Formula	Space group	System	Theory	Lattice constant a [Å]	Lattice constant c [Å]	Mean distance from the doped site to its 3 nearest neighbours [Å]	Change in volume per atom [%]
trigonal MoWSe2Te2	No. 156	Sb_{Se} defect (next to 3 W), 1 in 8	PBE+D3(BJ)	3.413	13.03	2.718	0.181